Crystal & Space group & System & Theory & Result & expt. \\
\hline
YbF$_2$ & Fm-3m & no spin & PBE0 & calculated least direct gap 2.73 eV; density 7.91 g/cm³ & YbF2 (Fm-3m): density 7.985 g/cm³ (293 K) \\
CaCe$_2$PN$_5$ & I4/mcm & - & DFT (r2SCAN) & net moment 0.00 μB per atom & - \\
Ba$_2$Rh$_2$Sn(1 1 0) surface & C2/c & - & DFT (r2SCAN) & surface energy 0.65 J/m² & - \\
Ba7PdAl16O32 & P1 & - & r2SCAN0 & volume 14.6 Å³ per atom & - \\